First-principles data

Formula & Case & Theory & Remark & Zn 1s binding energy shift in the initial-state approximation, relative to the Zn mean in the pristine film [eV] & Zn 1s BE shift (initial state only, same atom, defective minus pristine) [eV] \\
\hline
amorphous Ga-Zn oxide (Ga:Zn = 1:1) & Zn atom (bonded to 4 O; 3.11 Å from the defect) at an O vacancy (charge +2; the missing O was bonded to 2 Ga and 1 Zn; nearest metals Zn at 1.5 Å, Ga at 2.1 Å, Ga at 2.9 Å, Zn at 3.1 Å and Ga at 3.3 Å) & r2SCAN & not checked against measurements; a learned potential made the glass; includes a lasting rearrangement of the glass; without the cell's charged background, about 0.2 eV higher per unit of positive charge; with the core hole its sign may differ & -0.43 & 0.19 \\
amorphous InZnO_x (In/Zn = 2/1) & Zn atom (bonded to 3 O; to 4 O without the defect; 2.43 Å from the defect) at interstitial H (charge -1; as a hydroxyl; nearest metals Zn at 2.4 Å, Zn at 2.6 Å, In at 2.7 Å, In at 2.8 Å and In at 2.8 Å) & r2SCAN & not checked against measurements; a learned potential made the glass; it may ionize in a larger cell; metals trap two of the electrons, and in HSE06 such forms are almost never as stable as charge +1; without the cell's charged background, about 0.2 eV higher per unit of positive charge; with the core hole its sign may differ & 0.72 & 0.42 \\
amorphous InZnO_x (In/Zn = 1/2) & Zn atom (with a share of the trapped electrons; neighbours O at 1.92, 1.98 and 2.10 Å; nearest metal Zn at 2.39 Å; 1.83 Å from the defect) at an O vacancy (charge 0; the missing O was bonded to 1 In and 3 Zn; nearest metals Zn at 1.7 Å, Zn at 1.8 Å, In at 2.2 Å, Zn at 2.7 Å and In at 3.0 Å) & r2SCAN & not checked against measurements; a learned potential made the glass; it may ionize in a larger cell; includes a lasting rearrangement of the glass; with the core hole its sign may differ & 0.57 & 0.30 \\
amorphous In-Zn oxide (In:Zn = 5:1) & Zn atom (bonded to 4 O; 3.54 Å from the defect) at interstitial H (charge +1; as a hydroxyl; nearest metals Zn at 2.5 Å, In at 2.6 Å, In at 2.7 Å, In at 2.9 Å and In at 3.1 Å) & r2SCAN & not checked against measurements; a learned potential made the glass; without the cell's charged background, about 0.2 eV higher per unit of positive charge; with the core hole its sign may differ & -0.39 & 0.04 \\
amorphous InZnO_x (In/Zn = 1/5) & Zn atom (bonded to 4 O; 3.56 Å from the defect) at interstitial H (charge +1; as a hydroxyl; nearest metals Zn at 2.4 Å, Zn at 2.5 Å, Zn at 2.5 Å, Zn at 2.6 Å and In at 2.7 Å) & r2SCAN & not checked against measurements; a learned potential made the glass; without the cell's charged background, about 0.2 eV higher per unit of positive charge; with the core hole its sign may differ & -0.38 & -0.14 \\
amorphous InZnO_x (In/Zn = 1/3) & Zn atom (bonded to 5 O; to 4 O without the defect; 2.71 Å from the defect) at interstitial H (charge -1; as a hydroxyl; nearest metals Zn at 2.2 Å, Zn at 2.4 Å, Zn at 2.5 Å, Zn at 2.5 Å and Zn at 2.6 Å) & r2SCAN & not checked against measurements; a learned potential made the glass; it may ionize in a larger cell; metals trap two of the electrons, and in HSE06 such forms are almost never as stable as charge +1; without the cell's charged background, about 0.2 eV higher per unit of positive charge; with the core hole its sign may differ & -0.12 & -0.36 \\
amorphous mixed oxide of indium, gallium and zinc in the atomic proportions 2:1:2 & Zn atom (bonded to 4 O; 3.48 Å from the defect) at an O vacancy (charge +2; the missing O was bonded to 2 In and 1 Zn; nearest metals In at 1.7 Å, In at 2.4 Å, Zn at 2.8 Å, Ga at 3.1 Å and Zn at 3.5 Å) & r2SCAN & not checked against measurements; a learned potential made the glass; without the cell's charged background, about 0.2 eV higher per unit of positive charge; with the core hole its sign may differ & 0.16 & 0.49 \\
amorphous InZnO_x (In/Zn = 1/1) & Zn atom (bonded to 6 O; 2.90 Å from the defect) at interstitial H (charge +1; as a hydroxyl; nearest metals Zn at 2.5 Å, Zn at 2.5 Å, Zn at 2.5 Å, In at 2.7 Å and In at 2.8 Å) & r2SCAN & not checked against measurements; a learned potential made the glass; includes a lasting rearrangement of the glass; without the cell's charged background, about 0.2 eV higher per unit of positive charge; with the core hole its sign may differ & -0.23 & 0.26 \\
amorphous mixed oxide of indium, gallium and zinc in the atomic proportions 2:1:3 & Zn atom (bonded to 4 O; 3.46 Å from the defect) at an O vacancy holding one H (charge +1; as H on metal; the missing O was bonded to 2 In and 2 Zn; nearest metals Zn at 1.8 Å, In at 2.0 Å, In at 2.5 Å, Zn at 2.7 Å and In at 3.5 Å) & r2SCAN & not checked against measurements; a learned potential made the glass; without the cell's charged background, about 0.2 eV higher per unit of positive charge; with the core hole its sign may differ & -0.20 & -0.01 \\
amorphous mixed oxide of indium, gallium and zinc in the atomic proportions 1:2:1 & Zn atom (bonded to 4 O; 3.54 Å from the defect) at interstitial H (charge -1; as a hydroxyl; nearest metals In at 2.6 Å, In at 2.6 Å, Ga at 2.7 Å, Ga at 2.8 Å and Ga at 3.0 Å) & r2SCAN & not checked against measurements; a learned potential made the glass; metals trap two of the electrons, and in HSE06 such forms are almost never as stable as charge +1; includes a lasting rearrangement of the glass; without the cell's charged background, about 0.2 eV higher per unit of positive charge; with the core hole its sign may differ & 0.00 & 0.20 \\
amorphous GaZnO_x (Ga/Zn = 1/2) & Zn atom (bonded to 4 O; 2.72 Å from the defect) at interstitial H (charge -1; as H on metal; nearest metals Zn at 1.6 Å, Zn at 1.7 Å, Zn at 2.0 Å, Zn at 2.7 Å and Zn at 3.4 Å) & r2SCAN & not checked against measurements; a learned potential made the glass; usually not the lowest form at this charge; without the cell's charged background, about 0.2 eV higher per unit of positive charge; with the core hole its sign may differ & -0.21 & -0.23 \\
amorphous mixed oxide of indium, gallium and zinc in the atomic proportions 1:3:6 & Zn atom (bonded to 3 O and 1 H; to 4 O without the defect; 1.68 Å from the defect) at an O vacancy holding one H (charge +1; as H on metal; the missing O was bonded to 1 In, 1 Ga and 2 Zn; nearest metals Zn at 1.9 Å, Zn at 2.0 Å, Ga at 2.4 Å, In at 2.4 Å and Zn at 2.9 Å) & r2SCAN & not checked against measurements; a learned potential made the glass; without the cell's charged background, about 0.2 eV higher per unit of positive charge; with the core hole its sign may differ & 0.65 & 0.49 \\
amorphous GaZnO_x (Ga/Zn = 2/1) & Zn atom (bonded to 4 O; to 5 O without the defect; 2.37 Å from the defect) at an O vacancy (charge +2; the missing O was bonded to 2 Ga and 2 Zn; nearest metals Ga at 2.2 Å, Zn at 2.4 Å, Ga at 2.4 Å, Zn at 2.7 Å and Zn at 2.8 Å) & r2SCAN & not checked against measurements; a learned potential made the glass; without the cell's charged background, about 0.2 eV higher per unit of positive charge; with the core hole its sign may differ & 0.20 & 0.43 \\
amorphous GaZnO_x (Ga/Zn = 1/5) & Zn atom (bonded to 4 O; to 5 O without the defect; 3.42 Å from the defect) at interstitial H (charge -1; as a hydroxyl; nearest metals Zn at 2.3 Å, Zn at 2.5 Å, Zn at 2.8 Å, Zn at 3.0 Å and Zn at 3.4 Å) & r2SCAN & not checked against measurements; a learned potential made the glass; metals trap two of the electrons, and in HSE06 such forms are almost never as stable as charge +1; includes a lasting rearrangement of the glass; without the cell's charged background, about 0.2 eV higher per unit of positive charge; with the core hole its sign may differ & 0.01 & 0.27 \\
amorphous In-Ga-Zn oxide (In:Ga:Zn = 5:1:3) & Zn atom (bonded to 5 O; 3.49 Å from the defect) at an O vacancy (charge 0; the missing O was bonded to 2 In and 2 Zn; nearest metals Zn at 1.5 Å, In at 1.9 Å, In at 2.0 Å, Zn at 2.9 Å and Zn at 3.5 Å) & r2SCAN & not checked against measurements; a learned potential made the glass; the structure isn't a minimum in HSE06; with the core hole its sign may differ & -0.11 & -0.03 \\
amorphous In-Ga-Zn oxide (In:Ga:Zn = 5:1:6) & Zn atom (bonded to 4 O; 3.99 Å from the defect) at interstitial H (charge +1; as a hydroxyl; nearest metals Ga at 2.6 Å, In at 2.7 Å, In at 2.8 Å, In at 2.9 Å and Zn at 3.3 Å) & r2SCAN & not checked against measurements; a learned potential made the glass; without the cell's charged background, about 0.2 eV higher per unit of positive charge; with the core hole its sign may differ & 0.25 & -0.02 \\